hydroxylated m-HfO2(001) slab with 7.6 bridge-bonded OH per nm² of surface, surface O atom (bonded to 2 Hf, and to N of the adsorbate; accepting an H bond from O; 0.2 Å below the adsorbate-free surface's top heavy atom) beside reacted NF3 (split into NO (with O from the slab, on O) and 3 × F (on Hf)), at a coverage of 0.95/nm² by r²SCAN on r²SCAN+rVV10 geometries (remark: other products may be lower) -> Bader charge of O (ground state) -0.94 e